Q: What does DFT-r2SCAN give for Pd2CaSr4 (Ima2, orthorhombic)?
A: The bare plasma frequency ω_pl is 1.97 eV, the √⟨v_F²⟩ is 3.28 ×10⁵ m/s, the resistivity–mean free path product (ρλ) is 44.4 ×10⁻¹⁶ Ω m², the plasma frequency along the direction where it is lowest is 1.63 eV, the maximum plasma energy ħω_p is 2.34 eV and the ρλ along the most favorable axis is 34.1 ×10⁻¹⁶ Ω m².

Q: What does DFT-r2SCAN give for SnPd2BaAs (P4/nmm, tetragonal)?
A: The bare plasma frequency ω_pl is 4.47 eV, the √⟨v_F²⟩ is 5.67 ×10⁵ m/s, the resistivity–mean free path product (ρλ) is 14.6 ×10⁻¹⁶ Ω m², the plasma frequency along the direction where it is lowest is 3.42 eV, the maximum plasma energy ħω_p is 4.92 eV and the ρλ along the most favorable axis is 12.4 ×10⁻¹⁶ Ω m².

Q: What does DFT-r2SCAN give for TaZr3Si2 (Fmm2, orthorhombic)?
A: The bare plasma frequency ω_pl is 3.09 eV, the √⟨v_F²⟩ is 3.92 ×10⁵ m/s, the resistivity–mean free path product (ρλ) is 22.6 ×10⁻¹⁶ Ω m², the plasma frequency along the direction where it is lowest is 1.91 eV, the maximum plasma energy ħω_p is 4.53 eV and the ρλ along the most favorable axis is 11.9 ×10⁻¹⁶ Ω m².

Q: What does DFT-r2SCAN give for GaIrRhMg (F-43m, cubic)?
A: The bare plasma frequency ω_pl is 6.61 eV, the √⟨v_F²⟩ is 9.74 ×10⁵ m/s and the resistivity–mean free path product (ρλ) is 11.0 ×10⁻¹⁶ Ω m².

Q: What does DFT-r2SCAN give for Ga2Cu13 (P-1, triclinic)?
A: The bare plasma frequency ω_pl is 7.33 eV, the √⟨v_F²⟩ is 9.33 ×10⁵ m/s, the resistivity–mean free path product (ρλ) is 8.86 ×10⁻¹⁶ Ω m², the plasma frequency along the direction where it is lowest is 7.03 eV, the maximum plasma energy ħω_p is 7.73 eV and the ρλ along the most favorable axis is 7.95 ×10⁻¹⁶ Ω m².

Task: estimate the DFT-r2SCAN result for Mn2WTi3 (P4/mmm, tetragonal).
Answer: bare plasma frequency ω_pl 3.74 eV, √⟨v_F²⟩ 2.83 ×10⁵ m/s, resistivity–mean free path product (ρλ) 10.7 ×10⁻¹⁶ Ω m², plasma frequency along the direction where it is lowest 1.57 eV, maximum plasma energy ħω_p 4.44 eV and ρλ along the most favorable axis 7.79 ×10⁻¹⁶ Ω m²

Q: What does DFT-r2SCAN give for Sr2ZnIn2 (C2/m)?
A: The bare plasma frequency ω_pl is 3.19 eV, the √⟨v_F²⟩ is 4.17 ×10⁵ m/s, the resistivity–mean free path product (ρλ) is 21.9 ×10⁻¹⁶ Ω m², the plasma frequency along the direction where it is lowest is 2.43 eV, the maximum plasma energy ħω_p is 3.94 eV and the ρλ along the most favorable axis is 14.6 ×10⁻¹⁶ Ω m².

Q: What does DFT-r2SCAN give for InAg4Sr2Ge3 (P-4m2, tetragonal)?
A: The bare plasma frequency ω_pl is 4.82 eV, the √⟨v_F²⟩ is 7.05 ×10⁵ m/s, the resistivity–mean free path product (ρλ) is 15.3 ×10⁻¹⁶ Ω m², the plasma frequency along the direction where it is lowest is 3.96 eV, the maximum plasma energy ħω_p is 5.20 eV and the ρλ along the most favorable axis is 13.1 ×10⁻¹⁶ Ω m².